First-principles data

When CoMn3B4 [Amm2] is calculated with r²SCAN, the largest local moment is 2.38 μ_B, the volume magnetization μ_0M is 1.32 T, the Fermi-level spin polarization magnitude is 5 % and the ferromagnetic stabilization energy relative to the lowest competing magnetic order is 17 meV per magnetic atom.

We ran r²SCAN on BaCuZn12 [Fm-3c] and found that its enthalpy of formation is -0.23 eV per atom.